Computed values

crystal & symmetry & case & functional & mean atomic volume [Å³/atom] \\
\hline
GaAlP2 & Pmc21 & - & PBEsol & 20.3 \\
tetragonal In4AsPSb2 & I-4, #82 & under uniaxial strain of +1% in the [001] direction & LDA & 29.7 \\
tetragonal ScAlN2 & P-4m2, #115 & P = 6 GPa & PBEsol & 11.9 \\
Y3Pt2Ga & P4/mmm & - & r²SCAN & 21.8 \\
tetragonal NbV2Au3 & P4/mmm, #123 & - & r²SCAN & 15.9 \\
rhombohedral Zn4HgTe5 & R3m, #160 & - & BEEF-vdW & 31.7 \\
trigonal GaB2N3 & P3m1, #156 & - & PBEsol & 7.6 \\
trigonal InGa2Al3N6 & P3m1, #156 & - & r²SCAN & 11.5 \\